Simulation summary

Task: estimate the LAK ΔSCF on r2SCAN geometries result for an O atom (neighbours Zn at 1.88 Å (which has 4 O), In at 2.10 Å (5 O), In at 2.14 Å (6 O); 2.38 Å from the defect) at an O vacancy with one H 3.4 Å away (charge -1; as H on metal; the missing O was bonded to 2 In, 1 Ga and 1 Zn; the metals nearest to the vacant site are In at 1.9 Å, In at 1.9 Å, In at 2.5 Å, Zn at 2.5 Å and Ga at 3.3 Å) in amorphous In-Ga-Zn-O (In:Ga:Zn = 3:1:1) (remark: not checked against measurements; a learned potential made the glass; metals trap two of the electrons, and in HSE06 such forms are almost never as stable as charge +1; without the cell's charged background, about 0.2 eV higher per unit of positive charge).
Answer: O 1s BE shift vs. mean O BE of the defect-free film -1.53 eV

Q: What does hybrid DFT (HSE06) give for the (Nb_Hf + Sn_Hf) complex in monoclinic hafnium(IV) oxide (P2_1/c, monoclinic) (charge 0, spin 1/2, about C1 symmetry, nucleus: O with 1 Nb at 2.16 Å and 3 Hf at 2.16 to 2.26 Å, 2.16 Å from the atom with the most spin)?
A: The ¹⁷O A_iso is 0.70 MHz, the anisotropic part b of the ¹⁷O hyperfine interaction (A∥ = a_iso + 2b) is -4.34 MHz, the ¹⁷O NQCC is -1.14 MHz, the electric field gradient asymmetry parameter is 0.18, the Voronoi atomic spin population ρ is 0.037 electrons and the N_p↑ − N_p↓ in the atom's PAW sphere is 0.011 electrons.

Q: What does DFT (r2SCAN) give for an O atom (bonded to 3 In and 1 Zn; 2.22 Å from the defect) at interstitial H (charge -1; as a hydroxyl; nearest metals Zn at 2.2 Å, In at 2.3 Å, In at 2.4 Å, In at 2.6 Å and Zn at 2.7 Å) in a-InZnO (In:Zn = 2:1) (remark: such values missed their lab check; a learned potential made the glass; it may ionize in a larger cell; metals trap two of the electrons, and in HSE06 such forms are almost never as stable as charge +1; includes a lasting rearrangement of the glass)?
A: The ¹⁷O quadrupolar coupling constant C_Q is 4.07 MHz and the quadrupolar asymmetry parameter η_Q is 0.58.

Q: What does PBE0-D3(BJ)/SMD//B3LYP-D4 give for aqueous silicon–carbon bond hydrolysis facilitated by 1,2-diaminoethane in the Si(OSiH3)(OH)2–CH3 cluster representing a low-κ organosilicate (3 additional explicit water molecules, 1 M etchant, associative mechanism) (remark: this method missed its lab check; the change with temperature is unreliable)?
A: The decadic logarithm of the Eyring–Polanyi rate per bond in s⁻¹ at 80 °C with etchant at 1 mol dm⁻³ is -10.2.